Calculated properties

Calculations on (cyclopentadienyl)tris(dimethylamido)hafnium adsorbed on a full inhibitor layer of CF3COOH (bound by CF3COOH → C2O2F3* + ½ H2; 6.3 per nm²) on clean ruthenium (0001) surface (A = 1.57 nm², P = 10 Pa) with transition-state theory on optB88-vdW//r²SCAN+rVV10 (remark: not checked against measurements; the adsorbed precursor is ionized, so this holds only at about one per cell; with estimated vibrations) yield a log10(θ) at adsorption-desorption equilibrium for the intact molecule, 250 °C, reactions ignored of -5.6.

With transition-state theory on rev-vdW-DF2//r²SCAN+rVV10, we obtain for MoO2Cl2 adsorbed on a full inhibitor layer of dichlorodimethylsilane (bound by SiMe2Cl2 + H* → SiC2H6Cl* + HCl; 3.6 per nm²) on a-Al2O3 with a surface OH coverage of 7.2 per nm² (A = 1.11 nm², P = 10 Pa) (remark: not checked against measurements; one patch of a glass that a learned potential made; the slab has a lower form; with estimated vibrations) a log10(θ) at adsorption-desorption equilibrium for the intact molecule, 400 °C, reactions ignored of -10.6.